According to r²SCAN, MnGa2Al6 [P-62m] (+2% [0001] uniaxial strain) has a mean atomic volume of 15.6 Å³/atom.

According to LDA, Pd2NiSn [P4/mmm] has a mean atomic volume of 14.4 Å³/atom.

According to PBE+U, RbMnGeO4 [Pna21] has a magnetization M of 0.00 μB/atom.

According to HSE, In4SiS4 [Cc] has a theoretical band gap of 0.88 eV.